Computed values

- initially clean m-ZrO2(001) with 11.2 HCl/nm² adsorbed (rearranged structure), 1.07 nm^2 surface supercell: r2SCAN+rVV10 (remark: a rebuilt layer, which a real surface needn't reach; from a provisional projection) mean ICOHP of the intact Zr–O back bonds before modification, for surface Zr bonded to 1 Cl of the added atoms -4.71 eV, mean ICOHP of the intact Zr–O back bonds after modification, for surface Zr bonded to 1 added Cl -4.12 eV
- HCl-treated bixbyite In2O3(111) (bare before treatment, 6.8 HCl/nm² adsorbed), 1.78 nm^2 surface supercell: r2SCAN+rVV10 (remark: a rebuilt layer, which a real surface needn't reach; from a provisional projection) mean ICOHP in the unmodified structure for the back bonds to O that remain intact when surface In binds 3 added Cl and is lifted -4.16 eV, bond-averaged ICOHP after modification between a lifted surface In bound to 3 added Cl and the O neighbours to which it is still back-bonded -3.83 eV
- hydroxylated rutile SnO2(110) with 4.7 terminal and 4.7 bridging OH per nm², after replacement of 7.0 OH per nm² by Br, 1.29 nm^2 surface supercell: r2SCAN+rVV10 (remark: from a provisional projection; sensitive to the slab's thickness) mean ICOHP of the intact Sn–O back bonds before modification, for surface Sn bonded to 1 Br of the added atoms -4.64 eV, mean ICOHP of the intact Sn–O back bonds after modification, for surface Sn bonded to 1 added Br -4.61 eV